DFT results

DFT (PBE) gives CoAl2Ru (Fm-3m, no. 225) (at 10 gigapascals) a N(E) within ~0.2 eV of EF of 0.480 states/eV per atom and an average band velocity magnitude at EF of 4.930 10⁵ m/s.

RPBE gives WC-type niobium nitride (P-6m2, no. 187) (-4.5% biaxial strain parallel to (0001), zero out-of-plane strain) a N(E) within ~0.2 eV of EF of 0.095 states/eV per atom, a total energy per atom referenced to zero strain of 117.7 meV atom⁻¹ and an average of the two in-plane principal stresses (tension taken as positive) of -41.39 GPa.

DFT-LDA gives TiReFeNi (P4mm) a N(E) within ~0.2 eV of EF of 1.274 states/eV per atom, an average band velocity magnitude at EF of 2.008 10⁵ m/s, a spin polarization near the Fermi level of -2.28 % and a maximum site-projected spin moment of 0.944 μB.

DFT (PBEsol) gives CoNi3Si4 (Pm) a N(E) within ~0.2 eV of EF of 0.279 states/eV per atom.

r2SCAN meta-GGA predicts that MoReO6 (P4mm, no. 99) (uniaxially strained by +1% along [100]) has a N(E) within ~0.2 eV of EF of 0.167 states/eV per atom.

SCAN gives ZrNbCSi (R3m) a N(E) within ~0.2 eV of EF of 0.634 states/eV per atom and an average band velocity magnitude at EF of 3.865 10⁵ m/s.

AM05 gives a sheet of Mn2SeTe (remark: not the ground state) a N(E) within ~0.2 eV of EF of 0.930 states/eV per atom, a spin polarization near the Fermi level of 28.97 % and a maximum site-projected spin moment of 2.311 μB.

PW91 predicts that a 2D slab of niobium diselenide has a N(E) within ~0.2 eV of EF of 0.914 states/eV per atom.